crystal & space group & system & theory & result \\
\hline
cesium hexafluorobromate & R$\bar{3}$, no. 148 & - & G0W0+BSE & E$_{B}$ of the lowest-lying direct exciton 2.939 eV; optical gap (lowest bright exciton) 4.821 eV; index of refraction at 589 nm (excitons included) 1.565 \\
D024 TiPt3 & P63/mmc & Cu substituting for Ti (site 2 of 2), 1 in 8 & DFT-r2SCAN & electronic DOS in a window of about ±0.4 eV centered on the Fermi energy 0.516 states/eV per atom \\
praseodymium cuprate & I4/mmm, no. 139 & (100) surface plane, 3.9 Å thick layer & DFT-PBEsol & work function Φ 3.9 eV \\
Hf2Pt2AlBi & I-42d & - & DFT-PBEsol & formation energy per atom -0.9 eV per atom \\